First-principles data

Nb_U (next to 2 Fe and 12 Si) in U3Fe2Si7 in #10 (1 of 6 replaced) was studied in DFT (LDA), where its N(E) within ~0.4 eV of E_F equals 1.342 states/eV per atom, its spin polarisation near the Fermi level equals 38.58 %, its net spin magnetization integrated over the cell equals 5.783 μB and its maximum spin magnetic moment on a single atom equals 1.280 μB. ErAgTe2 in #113 was studied in MVS, where its net magnetic moment μ equals 0.75 μB per atom. Within DFT-r2SCAN, Se_F (site 2 of 3) in BaBOF3 in #14 (1 of 24 replaced) (remark: doubtful: the cell isn't fully relaxed) is found to have a net spin magnetization integrated over the cell of 1 μB and a maximum spin magnetic moment on a single atom of 0.744 μB. Within r2SCAN+rVV10, Zr3Pt2PdAlIn2 in #38 (remark: doubtful: it includes the strain energy of another functional's geometry) is found to have an E_form of -0.94 eV/atom. Within DFT-r2SCAN, a (11-20)-oriented surface of Co2AgCu in #160 (5.2-Å-thick slab) is found to have an E_surf of 1.58 J m-2. Within r2SCAN+D3(BJ)-ATM, Cd_Hg in Cu2HgGeS3Se in #8 (1 of 4 replaced) is found to have a calculated largest E_g near the Fermi energy of 0.295 eV and a calculated highest occupied to lowest unoccupied eigenvalue gap of 0.295 eV. Within DFT-r2SCAN, the (010) surface of In2AlAs2Sb in Cm (6.5 Å film) is found to have an ionization energy of 5.13 eV. Li2TeF6 in #149 was studied in DFT (LDA), where its E_form equals -2.63 eV/atom.